First-principles data

HfSnTe4 [P-3m1] by PBE+D3(BJ) -> crystal density 7.444 g/cc, mean nearest-neighbour distance 2.909 angstrom, unit-cell parameter a 3.991 angstrom, lattice parameter c 13.06 angstrom, average Te-site bond length (3 nearest neighbors) 2.909 angstrom
Ca5OSe4 [I4/mmm], at 4 GPa by GGA-PBEsol -> unit-cell parameter a 3.978 angstrom, lattice parameter c 27.54 angstrom, crystal density 4.056 g/cc, mean nearest-neighbour distance 2.632 angstrom, smallest first-neighbour distance of selenium 2.685 angstrom, maximum distance from Se to its first-shell neighbors 3.033 angstrom